Simulation summary

According to r2SCAN with HSE06 band edges, Cd_B in Al7 B1 N8 (Cm) (ordered alloy, elemental reference states for all atomic chemical potentials) (remark: not converged with the cell's size; not checked against measurements) has a midgap formation energy of 1.38 eV and a lowest-formation-energy charge state at midgap of -1 e.
According to HSE, Si_Sb in ordered Ga0.5Al0.5Sb (P-4m2) (ordered alloy, elemental reference states for all atomic chemical potentials) (remark: not checked against measurements) has a midgap formation energy of 0.80 eV, a lowest-formation-energy charge state at midgap of -1 e and a formation energy at the VBM for charge state -1 of 1.35 eV.
At the HSE level, Se_Sb in ordered AlSb0.125As0.875 (F-43m) (ordered alloy, elemental reference states for all atomic chemical potentials) (remark: not checked against measurements) shows a midgap formation energy of -1.41 eV, a lowest-formation-energy charge state at midgap of 1 e and a formation energy at the VBM for charge state +1 of -2.24 eV.
At the HSE level, Sr_Ga in α-Ga2O3 (R-3c) (chemical potentials referenced to the elemental phases) (remark: not checked against measurements) shows a midgap formation energy of 1.38 eV, a lowest-formation-energy charge state at midgap of -1 e, a formation energy at the VBM for charge state +3 of 0.01 eV, a formation energy at the VBM for charge state +1 of 1.45 eV and a formation energy at the VBM for charge state -1 of 3.70 eV.
According to r2SCAN with HSE06 band edges, Fe_i in B-Nb2O5 (C2/c) (chemical potentials referenced to the elemental phases) (remark: a lower state may be missing; not checked against measurements) has a midgap formation energy of -2.69 eV and a lowest-formation-energy charge state at midgap of 3 e.
According to HSE, P_Bi in rhombohedral Bi2Te3 (R-3m) (chemical potentials referenced to the elemental phases) (remark: not checked against measurements) has a midgap formation energy of 1.31 eV, a lowest-formation-energy charge state at midgap of 0.00 e and a formation energy at the VBM for charge state 0 of 1.31 eV.
According to r2SCAN with HSE06 band edges, Ti on Mg's site in MgZn3Se4 (P-43m) (an ordered alloy, with the pure elements as reservoirs) (remark: not checked against measurements) has a midgap formation energy of 0.91 eV and a lowest-formation-energy charge state at midgap of 1 e.
At the rev-vdW-DF2 with HSE06 band edges level, Na_Zn in zincblende ZnS (chemical potentials referenced to the elemental phases) (remark: not checked against measurements) shows a midgap formation energy of 0.52 eV and a lowest-formation-energy charge state at midgap of -1 e.